| Crystal | Case | Theory | Result |
|---|---|---|---|
| α-cristobalite SiO2(101) with 4.9 single silanols per nm² | reaction O-AlMe(OiPr)* + H2O → O-AlMe(OH)* + iPrOH (co-reactant's ligand exchange; following O-H* + AlMe2(OiPr) → O-AlMe(OiPr)* + CH4; the grafted Al is bonded to one O and one OH of the surface), 1.63 nm² cell | r2SCAN+rVV10 | new Al-O bond length in the product 1.71 Å; new H-O bond length in the product 0.97 Å |
| hydroxylated α-Al₂O₃ (0001) with a bridging OH density of 15.3 nm⁻² | reaction O-H* + AlMeCl2 → O-AlCl2* + CH4 (first ligand exchange), 1.37 nm² cell | r2SCAN+rVV10 | new Al-O bond length in the product 1.77 Å |